{"formula": "Fm-3m LiI(110) on Pnma CaSnO3(010)", "xc": "r2SCAN+rVV10 with HSE06 band edges", "E_v(LiI) - E_v(CaSnO3) [eV]": 1.96, "E_c(LiI) - E_c(CaSnO3) [eV]": 2.71}
{"formula": "PbTiO3(100) (P4mm) with a MgBr2(0001) (P-3m1) overlayer", "xc": "r2SCAN+rVV10 with HSE06 band edges", "E_v(MgBr2) - E_v(PbTiO3) [eV]": -2.09, "E_c(MgBr2) - E_c(PbTiO3) [eV]": 0.512}